DFT results

When the reaction O-H* + SiMe2(NMe2)2 → O-SiMe(NMe2)2* + CH4 (first ligand exchange) on α-cristobalite SiO2(101) surface with a single-silanol density of 4.9 nm⁻² (1.63 nm² cell) is calculated with transition-state theory on ωB97M-V//r2SCAN+rVV10 with a CCSD(T) cluster correction (remark: r2SCAN+rVV10 missed its lab check on barriers), the log10 k (s⁻¹) for barrier crossing from the adsorbed state, 100 °C is -15.7, the log10 k (s⁻¹) for barrier crossing from the adsorbed state, 200 °C is -9.6, the log10 k (s⁻¹) for barrier crossing from the adsorbed state, 300 °C is -5.6 and the log10 k (s⁻¹) for barrier crossing from the adsorbed state, 400 °C is -2.8.